We ran r2SCAN+rVV10 on BaSn<sub>2</sub>AsN [Pna2<sub>1</sub>] and found that its average volume per atom is 27 A^3/atom.
When HfGe [Cmcm] (ISPIN = 1) is calculated with r²SCAN, the average volume per atom is 18 A^3/atom.